Formula, Symmetry, Functional, Result
LiMgPtSb, F-43m, rev-vdW-DF2, density of states within about 0.2 eV of the Fermi level 0.133 states/eV per atom
Sc2NbB6, P6/mmm, PET-OMAD-S (machine-learned potential), bulk modulus 202 GPa